Calculated properties

Within r2SCAN+rVV10, a neutral Te-site vacancy (v_Te) (site 4 of 4) in MoVTe4 (space group P-3m1) (36-atom cell) (remark: doubtful: the moment doesn't fit the electron count, so bands are partly filled on this k-mesh) is found to have a net spin magnetic moment per cell of 8.101 Bohr magnetons and a largest local spin magnetic moment μ_spin of 1.260 Bohr magnetons.
An Y-for-Ba substitution (Y_Ba) in Ba2LaRuO6 (space group P-1) (1 in 6) was studied in r2SCAN+rVV10 (remark: not the ground state), where its net spin magnetic moment per cell equals 8 Bohr magnetons.
Within optB88-vdW, a Mn-for-Sb substitution (Mn_Sb) in tetradymite-type Sb2SeTe2 (1 in 14) is found to have a net spin magnetic moment per cell of 4 Bohr magnetons and a largest local spin magnetic moment μ_spin of 3.770 Bohr magnetons.
Within rSCAN, a neutral Cl-site vacancy (V_Cl) in ilmenite-type sodium manganese trichloride (30-atom cell) is found to have a net spin magnetic moment per cell of 29 Bohr magnetons and a largest local spin magnetic moment μ_spin of 4.489 Bohr magnetons.